Calculated properties

| Formula | Space group | Functional | Result |
|---|---|---|---|
| NpI2Cl5 | #2 | r2SCAN+rVV10 | theoretical least direct gap 0.16 eV; theoretical band gap with spin-orbit coupling 0.10 eV |
| AgCd2GaTe4 | #121 | r2SCAN+rVV10 | electron effective mass 0.10 electron masses |
| La8Sb4AsSe3 | #166 | r2SCAN+rVV10 | unscreened plasma energy of free electrons 3.53 eV; lowest plasmon 1.11 eV; width of clear window above plasmon 0.22 eV; sunlight absorbed by an opaque piece 64 %; daylight through a 10 nm film 48 %; width of hyperbolic range 0.00 eV |
| Cs4Hg3Br10 | #139 | r2SCAN+rVV10 | interband ε2 (3 eV) 1.8; interband ε2 (5 eV) 1.4 |
| FeTa2Se4 | #12 | r2SCAN | states at the Fermi level per eV per atom of its element (Fe 3d) 0.25; states at the Fermi level per eV per atom of its element (Ta 5d) 0.61; states at the Fermi level per eV per atom of its element (Se 4p) 0.083 |
| La4S3 | #166 | r2SCAN+rVV10 | volume 28.4 Å³ per atom |
| V2NiRh5 | #139 | r2SCAN | volume 13.1 Å³ per atom |
| CuHPO3·2H2O | #19 | r2SCAN | hole mass (along c) 3.3 m_e |
| CsAuAl2Br8 | #148 | r2SCAN+rVV10 | nearest neighbours (Al–Br) 2.31 Å; nearest neighbours (Au–Br) 2.86 Å; nearest neighbours (Cs–Br) 3.82 Å |
| Sr5Al5Si | #187 | r2SCAN | mean interband ε2 from 800 to 2500 nm 23 |
| Ba2MgIn4Sn3 | #115 | r2SCAN | theoretical band gap 0.00 eV |
| C10H11N3O3 | #2 | r2SCAN+rVV10 | formation energy -0.14 eV per atom |
| La2Ru2Sn | #15 | r2SCAN | mean interband ε2 from 800 to 2500 nm 36 |
| BaMg5Al2 | Immm | r2SCAN | permittivity at 633 nm (ε1) -7.2; permittivity at 633 nm (ε2) 30 |
| Sc2Co2Si | Immm | r2SCAN | mean Bader charge (Sc) 1.51 e; mean Bader charge (Co) -1.12 e; mean Bader charge (Si) -0.80 e |
| tetragonal double perovskite Sr2ZnWO6 | - | r2SCAN | energy above hull 0.0 meV/atom; cohesive energy 5.72 eV/atom; density 6.92 g/cm³; formation energy with spin-orbit coupling -2.702 eV/atom |